Calculated properties

crystal; system; functional; remark; result
a-HfO2 with an OH site density of 6.7 sites/nm²; "reaction C6H4N3* + H* → benzotriazole at a full inhibitor layer of benzotriazole (bound by benzotriazole + OH* → C6H4N3* + H2O; 4.2 per nm²), supercell area of 1.19 nm²"; rev-vdW-DF2//r2SCAN+rVV10; "r2SCAN+rVV10 missed its lab check on layers' densities and losses; one patch of a glass that a learned potential made"; "energy barrier to reaction 0.34 eV; reaction energy to the adsorbed products 0.10 eV; reaction energy ΔE, products fully separated 1.15 eV; ΔE_des (gaseous product) 1.05 eV"
Cu(111) (clean surface); "reaction [C4H9S]* + Ru(tmm)(CO)3 → [C4H9S]Ru(tmm)(CO)2* + CO (Ru(tmm)(CO)3 = tricarbonyl(trimethylenemethane)ruthenium) at a full inhibitor layer of butanethiol (bound by BuSH → C4H9S* + ½ H2; 6.1 per nm²), lateral cell area 1.48 nm², under 10 Pa of gas"; transition-state theory on r2SCAN+rVV10; "not checked against measurements; from a constrained structure, not a true saddle; with estimated vibrations"; "log10(A / s⁻¹) for the reaction from the adsorbed state at 250 °C 12.6; decadic logarithm of the rate coefficient in s⁻¹ for reaction out of the adsorbed state at 250 °C -59.9"
dried a-SiO2 substrate with strained Si exposed at the surface and free OH at 1.4 groups/nm²; reaction O-H* + Hf(MeCp)2Me(OMe) → O-Hf(MeCp)2Me* + MeOH (Hf(MeCp)2Me(OMe) = methoxo(methyl)bis(methylcyclopentadienyl)hafnium), lateral cell area 1.45 nm², under 10 Pa of gas; transition-state theory on ωB97M-V//r2SCAN+rVV10; "r2SCAN+rVV10 missed its lab check on sticking probabilities; one patch of a glass that a learned potential made; the slab has a lower form; with estimated vibrations"; decadic logarithm of the rate coefficient in s⁻¹ for reaction out of the adsorbed state at 250 °C -2.7
Ru(0001) (clean surface); full inhibitor layer of octylphosphonic acid (bound by OctPO3H2 → PC8H18O3* + ½ H2), lateral cell area 1.57 nm², 5.7 molecules per square nanometre; r2SCAN+rVV10; -; largest opening diameter after removal of the most weakly bound molecule 0.5 Å
β-phase Si3N4(0001) covered by 6.0 OH and 6.0 NH per nm²; reaction O-H* + Ru(C6H6)(chd) → O-Ru(C6H6)(chd·H)* (Ru(C6H6)(chd) = (benzene)(1,3-cyclohexadiene)ruthenium), supercell area of 1.50 nm²; ωB97M-V//r2SCAN+rVV10; "not checked against measurements; the slab has a lower form"; reaction energy from the separated reactants to the adsorbed products -0.30 eV
bare TiN(100); "reaction Si2Cl6 → SiCl3* + SiCl3* at a full inhibitor layer of aniline (bound by aniline → C6H6N* + ½ H2; 4.5 per nm²), 1.78 nm² cell"; r2SCAN+rVV10; "not checked against measurements; a product has no bond to the surface, and might desorb; other bonds change too; the inhibitors move aside, over an unknown barrier"; reaction energy from the separated reactants to the adsorbed products 2.40 eV
bare W(110); "(cyclopentadienyl)trimethoxohafnium adsorbed on a full inhibitor layer of butanethiol (bound by BuSH → C4H9S* + ½ H2; 6.1 per nm²), 1.48 nm² cell, gas at 10 Pa"; transition-state theory on rev-vdW-DF2//r2SCAN+rVV10; "not checked against measurements; with estimated vibrations"; common logarithm of the fraction of sites occupied by the intact molecule at equilibrium at 250 °C, disregarding reactions -11.7